DFT results

ZnTe (F-43m), interstitial Mo by DD-RSH-CAM (remark: a lower state may be missing; this method missed its lab check) -> lowest stable charge state q 0.00 e
gas-phase reaction SiMe3(NHSiMe3) + NH3 → SiMe2(NH2)(NHSiMe3) + CH4 by r2SCAN-D4//PBE0-D3(BJ) (remark: not checked against measurements; the barrier from the reactants' complex may be much higher) -> one-step barrier height in enthalpy at 298 K with respect to the free reactants 192.1 kJ/mol
Si-I, substitutional zinc atom (Zn_Si), charge 0, spin 1, about C3v symmetry, nucleus: Si with 4 Si at 2.34 to 2.36 Å, 3.81 Å from the atom with the most spin, mean of 3 alike by PBEsol on HSE06 geometries (remark: the ground state is unsure; sensitive to the k-mesh; the isotropic part lacks core polarization) -> ²⁹Si a_iso -1.87 MHz, b(²⁹Si) (A∥ = a + 2b) -1.15 MHz
ionizing electron–C2HF collision producing CF + CH⁺ + 2e in the gas phase, parent molecule: fluoroacetylene by CCSD(T)//ωB97X-D3(BJ) -> thermochemical threshold E_th(0 K) 18.02 eV
Ge-O bond breaking by H3PO4(aq) in GeO2 modeled as a Ge(OH)F2-OGe(OH)3 cluster, explicit solvation by 3 further H2O, 1 mol dm⁻³ etchant, by an associative mechanism by ωB97M-V/SMD//B3LYP-D4 (remark: this method missed its lab check; the change with temperature is unreliable) -> Δ‡G at 80 °C (greatest increase from the reactants or any preceding local minimum, counting those off the path) 38.1 kJ/mol, log10 of the Eyring rate constant per bond (s⁻¹) at 80 °C and 1 M etchant 7.2, Δ‡G at 160 °C (greatest increase from the reactants or any preceding local minimum, counting those off the path) 45.5 kJ/mol, log10 of the Eyring rate constant per bond (s⁻¹) at 160 °C and 1 M etchant 7.5
the reaction Ru(EtCp)(dmpd)* + H* → Ru(dmpd)* + EtCpH* on Ru(0001) precovered with 10.1 H per nm², 1.59 nm² cell, EtCpH: 1-ethylcyclopentadiene, dmpd: 2,4-dimethylpentadienyl by harmonic transition-state theory on rev-vdW-DF2 (remark: this method missed its lab check on clean surfaces' barriers; the search may have missed a lower arrangement of the layer; only an estimate, as no saddle converged; may be too fast, as any rise to the separated fragments isn't counted) -> base-10 logarithm of the per-site forward rate constant in s⁻¹ at 200 °C and unit coverages -4.0, base-10 logarithm of the per-site forward rate constant in s⁻¹ at 300 °C and unit coverages -1.0, base-10 logarithm of the per-site forward rate constant in s⁻¹ at 400 °C and unit coverages 1.2
h-BN (No. 194), molybdenum atom occupying a boron lattice site (Mo_B) by G0W0 from r2SCAN + r2SCAN+rVV10 relaxation energies (remark: less sure for a partly filled d or f shell; a charge may not be stable; the host's gap may be too narrow; not converged with the cell's size; not checked against measurements) -> transition level ε(2−/−) measured from the VBM 5.68 eV
gaseous trifluoroacetylacetone (enol) (Htfac), O atom (bonded to H and C; donating an H bond to O), single molecule in vacuum by r2SCAN on r2SCAN+rVV10 geometries -> net Bader charge of the oxygen atom in the ground state -1.22 e, O Bader charge (core-hole state, incl. hole charge) -0.72 e